Computed values

Q: What does RPBE ΔSCF on r2SCAN+rVV10 geometries give for a surface Ru atom (bonded to 6 Al and 4 Ru, and to O of the adsorbate; 0.1 Å above the adsorbate-free surface's top heavy atom) beside intact adsorbed MeOH on bare RuAl(110) (coverage 1.00 per nm²) (remark: its lab check passed, but had no case like this)?
A: The core-level Ru 3d5/2 binding-energy shift (relative to the substrate's own line) is 0.12 eV.